{"compound": "rhombohedral tetraaluminium tricarbide", "space_group": "R-3m", "system": "+4.5% biaxial strain in the (0001) plane, other dimensions held", "method": "PET-MAD-S 1.6+D3(BJ) (machine-learned potential)", "strain energy per atom [meV/atom]": 54.60, "direction-averaged in-plane stress σ_ip (positive for tension) [GPa]": 15.54}
{"compound": "In2SbBi", "space_group": "P4mm", "system": "at 3 GPa", "method": "revPBE", "remark": "doubtful", "DOS at E_F [states/eV per atom]": 0.333, "mean Fermi velocity ⟨v_F⟩ [10⁵ m/s]": 6.987}